Crystal, Symmetry, Case, Method, −ΔE_rxn with H2O(s) [eV per molecule], First-step mass uptake from ice [%]
tetragonal UPS, I4mm, "species: ice, start: crystal", PBE, 0.41, 6.0